Computed values

formula, case, theory, remark, length of the shortest oxygen–hafnium bond [Å], maximum bond distance r_max(O–Hf) [Å]
hydroxylated m-HfO2(-111) slab with 2.3 singly coordinated and 2.3 bridge-bonded OH groups per nm² of surface, "surface O atom (bonded to 2 Hf; 0.7 Å below the adsorbate-free surface's top heavy atom) beside the adsorbed product of the step O-H* + O-MoO2Cl* → (O)2MoO2* + HCl (earlier: MoO2Cl2 binds at O-H and loses Cl as HCl), adsorbed at an areal density of 0.76/nm²", r²SCAN+rVV10, the product may have lower forms, 1.96, 1.97